Calculated properties

With HSE06 on r²SCAN geometries, we obtain for an In atom (bonded to 5 O; 2.60 Å from the defect) at an O vacancy (charge +2; the missing O was bonded to 2 In and 2 Zn; nearest metals Zn at 1.6 Å, Zn at 1.9 Å, In at 2.5 Å, In at 2.6 Å and Ga at 3.0 Å) in amorphous InGaZnO4 (cooled at 270 K/ps) (remark: such values missed their lab check, which had only other elements; a learned potential made the glass; includes a lasting rearrangement of the glass) a nuclear quadrupole interaction constant C_Q(¹¹⁵In) of 257 MHz.